When gaseous SbH2(OSiMe3)⁻ (doublet, anion of: dihydrido(trimethylsiloxo)antimony) is calculated with ωB97X-D3(BJ), the maximum Hirshfeld spin population on a single terminal H atom bonded to the central Sb is 0.07 and the Hirshfeld spin population on the trimethylsiloxy ligand is 0.15.